Compound & Space group & System & Theory & Result \\
\hline
ordered In₀.₅Al₀.₅As₀.₂₅Sb₀.₇₅(010) surface & No. 1 & film 11.0 angstroms in thickness & r²SCAN & surface energy per unit area 0.52 J/m^2 \\
Co₂MnSe₆ & No. 12 & two-dimensional (2D) nanosheet, 1L nanosheet & PBEsol+DMFT & long-time d-shell moment in the paramagnet (maximum over sites) 3.026 μB; maximum instantaneous local moment of a d shell 3.286 μB \\
BiInCa₂N & No. 123 & - & LDA & density of electronic states g(E) within roughly 0.4 eV on either side of the Fermi level 0.214 states/eV per atom \\
Au₂VNb₂ & No. 139 & - & r²SCAN & density of electronic states g(E) within roughly 0.4 eV on either side of the Fermi level 0.697 states/eV per atom \\